Calculated properties

| compound | case | method | remark | isotropic static electronic polarizability [Å^3] |
|---|---|---|---|---|
| gaseous SH(OiPr) | name: hydrido(isopropoxo)sulfur | ωB97M-V without VV10//ωB97X-D3(BJ) | not checked against measurements | 9.83 |